DFT results

| Compound | Symmetry | Theory | Result |
|---|---|---|---|
| potassium sodium thallium oxide KNaTl2O2 | Cm, #8 | r²SCAN shifted to the HSE06 gap | index of refraction at 589 nm for light polarized 7° from the c-axis 2.44; refractive index along the b axis at 589 nm 2.50; n (λ = 589 nm, E nearly ⊥ bc) 2.53 |
| C14H13IN2PdS | P-1, #2 | r²SCAN+rVV10 | minimum H–C interatomic distance 1.08 Å; smallest nitrogen–nitrogen separation d_min 1.27 Å; minimum N–C interatomic distance 1.37 Å; smallest carbon–carbon separation d_min 1.38 Å; minimum C–S interatomic distance 1.78 Å; minimum N–Pd interatomic distance 1.99 Å |
| C4H3Cl2NS | P21/c, #14 | HSE06 hybrid DFT | calculated direct band gap 4.11 eV; calculated Eg (with SOC) 4.11 eV |
| TiNb2Pt | Ama2 | r2SCAN meta-GGA | resistivity–mean free path product along the worst axis 19.3 ×10⁻¹⁶ Ω m² |
| Ba-Pd-In compound BaPd4In6 | I-42m, #121 | r2SCAN meta-GGA | average partial charge on barium by Bader partitioning 1.18 e; average partial charge on palladium by Bader partitioning -0.80 e; average partial charge on indium by Bader partitioning 0.34 e |
| La2GeP | Cmcm | r²SCAN+rVV10 | density of electronic states at εF 0.39 per eV per atom |
| francium palladium bromide Fr2PdBr6 | Fm-3m, #225 | r²SCAN+rVV10 | average partial charge on francium by Bader partitioning 0.85 e; average partial charge on palladium by Bader partitioning 0.73 e; average partial charge on bromine by Bader partitioning -0.41 e |
| terbium copper germanide Tb2CuGe6 | Amm2, #38 | r2SCAN meta-GGA | plasma frequency 3.90 eV; root-mean-square Fermi velocity 7.29 ×10⁵ m/s; λ × ρ0 25.6 ×10⁻¹⁶ Ω m²; minimum unscreened plasma frequency 2.89 eV; ωp,max 4.42 eV; ρ0λ along the best axis 21.6 ×10⁻¹⁶ Ω m² |
| tantalum palladium boride TaPdB | Cmcm, #63 | r2SCAN meta-GGA | stiffness matrix element C44 161 GPa; stiffness matrix element C55 213 GPa; stiffness matrix element C66 173 GPa |
| C15H18N2 | P-1 | r²SCAN+rVV10 | E_above_hull 115 meV/atom; energy of cohesion 4.86 eV per atom; crystallographic density Dx 1.25 g/cc |
| Sr2MnWO6 | C2/m | r²SCAN+U | heat of formation -2.78 eV per atom |
| yttrium rhodium germanide Y2Rh3Ge | R-3m, #166 | r2SCAN meta-GGA | Y 4d partial density of states at the Fermi level per eV per Y atom 0.45; Rh 4d partial density of states at the Fermi level per eV per Rh atom 0.43; Ge 4s partial density of states at the Fermi level per eV per Ge atom 0.032; Ge 4p partial density of states at the Fermi level per eV per Ge atom 0.42 |
| MnCu3Zn4 | Pmma | r2SCAN meta-GGA | V/N 12.9 A^3/atom |
| niobium vanadium carbide NbV3C2 | Imma, #74 | r2SCAN meta-GGA | imaginary part of the dielectric constant due to interband transitions at 0.5 eV 64; imaginary part of the dielectric constant due to interband transitions at 0.75 eV 39; imaginary part of the dielectric constant due to interband transitions at 1 eV 35; imaginary part of the dielectric constant due to interband transitions at 1.25 eV 31; imaginary part of the dielectric constant due to interband transitions at 1.5 eV 27; imaginary part of the dielectric constant due to interband transitions at 2 eV 22 |
| Ag2FeO4 | Fddd | r²SCAN+U | saturation magnetic polarisation Js 0.50 T; spin polarization P at the Fermi energy -97 % |
| Mg2HF3 | Amm2, #38 | r2SCAN meta-GGA | energy separation between the two highest valence bands 2.96 eV |
| Ta-Au-Zn compound TaAuZn2 | P4/mmm, #123 | r2SCAN meta-GGA | real relative permittivity (n² − k²) at 633 nm -6.8; Im(ε) at 633 nm 19 |
| C10H4Ba2O9 | C2/c, #15 | r²SCAN+rVV10 | 5p-projected electron count per Ba site in the occupied bands 6.0; occupied Ba 5p band center relative to the valence band maximum -10.56 eV; 1s-projected electron count per H site in the occupied bands 0.5; occupied H 1s band center relative to the valence band maximum -6.01 eV; 2p-projected electron count per C site in the occupied bands 2.4; occupied C 2p band center relative to the valence band maximum -5.07 eV |
| LiPtIO6 | P-31c | r2SCAN meta-GGA | basal-plane hole effective mass 3.3 mₑ; mh* along c 3.2 mₑ |
| Mo6SbS8 | R-3, #148 | r2SCAN meta-GGA | plasma frequency 1.49 eV; root-mean-square Fermi velocity 1.92 ×10⁵ m/s; λ × ρ0 44.1 ×10⁻¹⁶ Ω m²; minimum unscreened plasma frequency 1.16 eV; ωp,max 2.00 eV; ρ0λ along the best axis 25.9 ×10⁻¹⁶ Ω m² |
| barium nickel arsenide BaNi6As2 | P4/mmm, #123 | r2SCAN meta-GGA | magnetic moment per atom 0.22 μB per atom |
| SrP2O6 | P21, #4 | r2SCAN meta-GGA | 3p-projected electron count per P site in the occupied bands 1.1; occupied P 3p band center relative to the valence band maximum -5.29 eV; 2p-projected electron count per O site in the occupied bands 5.0; occupied O 2p band center relative to the valence band maximum -2.39 eV |
| lead rhodium fluoride Pb2RhF8 | P-1, #2 | r2SCAN meta-GGA | magnetic moment on the rhodium atom 0.57 μ_B |
| strontium hafnium vanadium oxide Sr2HfVO6 | C2/m, #12 | r²SCAN+U | EFG tensor eigenvalue Vzz for Sr -2.78 ×10²¹ V/m²; asymmetry parameter of the electric field gradient at Sr 0.67; Sr quadrupolar coupling constant CQ (absolute value) 20.5 MHz; highest ν_NQR(Sr) 3.29 MHz; EFG tensor eigenvalue Vzz for Hf 8.64 ×10²¹ V/m²; asymmetry parameter of the electric field gradient at Hf 0.24 |